* SnSi5C6 (No. 156): DFT-PBEsol compression modulus 202 GPa
* Na4Li2MnO4 (No. 137): PBE+U atomic volume 13 Å3/atom